Simulation summary

| Crystal | Symmetry | Method | ΔE$_f$ [eV/atom] | experiment |
|---|---|---|---|---|
| α-aluminium hydride | - | vdW-DF3-opt2 | -0.1 | formation enthalpy -11.4 kJ/mol (hexagonal, 298 K) |
| orthorhombic IrV | - | rev-vdW-DF2 | -0.5 | - |
| beta-Mo$_2$Bi$_2$O$_9$ | - | B3LYP | -1.8 | - |
| cotunnite-type strontium hydride | Pnma, no. 62 | RPBE | -0.5 | formation enthalpy -42.3 kcal/mol, or -0.611 eV/atom (distorted PbCl2 type) |
| aragonite-type strontium carbonate | - | MACE-MPA-0 (a learned potential that was trained on PBE), at its own relaxed structure and not DFT's | -2.2 | formation enthalpy -1220.1 kJ/mol (298 K) |
| titanium silicocarbide MAX phase | - | SCAN | -0.9 | - |
| lead germanate (Pb$_5$Ge$_3$O$_{11}$) | P3, no. 143 | r²SCAN0 | -1.5 | - |
| rock-salt lanthanum nitride | - | PET-MAD (a learned potential that was trained on r²SCAN), at its own relaxed structure and not DFT's | -1.6 | formation enthalpy -301.7 kJ/mol (298 K) |